Computed values

According to r²SCAN, Sn4AuPd3Sr2 [P-4m2, tetragonal] has a mean Bader effective charge Q_B of Sr of 1.43 e, a mean Bader effective charge Q_B of Pd of -0.89 e, a mean Bader effective charge Q_B of Au of -0.95 e and a mean Bader effective charge Q_B of Sn of 0.19 e. At the r²SCAN level, Au3Ba [Pmmm, orthorhombic] shows a mean Bader effective charge Q_B of Ba of 1.42 e and a mean Bader effective charge Q_B of Au of -0.47 e. According to r²SCAN, Co6Ge2P [P-62m] has a mean Bader effective charge Q_B of Co of 0.12 e, a mean Bader effective charge Q_B of Ge of -0.11 e and a mean Bader effective charge Q_B of P of -0.53 e. According to r2SCAN+U, CaVP2O7 [P21/c] has a mean Bader effective charge Q_B of Ca of 1.66 e, a mean Bader effective charge Q_B of V of 1.61 e, a mean Bader effective charge Q_B of P of 3.89 e and a mean Bader effective charge Q_B of O of -1.58 e. At the r²SCAN level, Pd2BaAs2 [I4/mmm, tetragonal] shows a mean Bader effective charge Q_B of Ba of 1.32 e, a mean Bader effective charge Q_B of Pd of -0.31 e and a mean Bader effective charge Q_B of As of -0.35 e. At the r²SCAN level, MoHgO4 [C2/c, monoclinic] shows a mean Bader effective charge Q_B of Hg of 1.18 e, a mean Bader effective charge Q_B of Mo of 2.79 e and a mean Bader effective charge Q_B of O of -0.99 e. According to r²SCAN, CuRb3F7 [P4/mbm, tetragonal] has a mean Bader effective charge Q_B of Rb of 0.92 e, a mean Bader effective charge Q_B of Cu of 1.81 e and a mean Bader effective charge Q_B of F of -0.65 e. At the r²SCAN level, Rh9La3B2As [P-3m1, trigonal] shows a mean Bader effective charge Q_B of La of 1.55 e, a mean Bader effective charge Q_B of Rh of -0.49 e, a mean Bader effective charge Q_B of B of -0.05 e and a mean Bader effective charge Q_B of As of -0.17 e.